r2SCAN+rVV10 run on Mg2AgInSe4(010) slab in Cm, film 10.6 angstroms in thickness finished: γ_surf = 0.51 J m-2
DFT (r2SCAN) run on Mg2HgZnS4 in I-42m finished: formation enthalpy = -1.13 eV per atom